formula	symmetry	case	functional	mean distance to the nearest neighbour [Å]	height between the outermost atoms [Å]	mean spacing of the layers [Å]
niobium molybdenum sulfide (Nb₃MoS₈)	Cm	2D sheet, 2-layer-thick film	PBE+D3(BJ)	2.438	9.067	5.913